Calculated properties

Formula, Symmetry, Case, Method, Result
monoclinic La2TeI4, "P21/m, monoclinic", -, DFT-HSE06, calculated direct band gap 2.17 eV
AgInS2, R32, -, DFT-PBE, formation energy per atom -0.35 eV per atom
cubic TaMnCo2, "Fm-3m, cubic", "double counting: fixed, kelvin: 600", PBEsol+DMFT at 600 K with a fixed double counting, "magnetic-ion character at the poorer band edge in DMFT, set to 0 if gapless or if a wide band determines the gap 0.0 %"
orthorhombic BaAu2SnS4, "I222, orthorhombic", -, DFT-HSE06, calculated band-gap energy 1.86 eV